| formula | space group | functional | result |
|---|---|---|---|
| Cs2Na2CeSe4 | C2/m | r2SCAN+rVV10 shifted to the HSE06 gap | refractive index at 589 nm (at 6° from c) 2.40; refractive index at 589 nm (nearly perpendicular to the bc plane) 2.77; refractive index at 589 nm (along b) 3.08 |
| Ti4Rh3Zn | P4/mmm | r2SCAN | interband ε2 (3 eV) 18; interband ε2 (5 eV) 12 |
| monoclinic Cs$_3$Bi$_2$P$_3$S$_{12}$ | P2$_1$/c | r2SCAN+rVV10 | electrons per atom (filled shells, S 3p) 4.6; band centre from the valence band top (filled shells, S 3p) -2.21 eV |
| orthorhombic Rb$_2$FeGaSe$_4$ (rubidium iron gallium selenide) | Fddd | r2SCAN+rVV10 | volume 30.4 Å³/atom |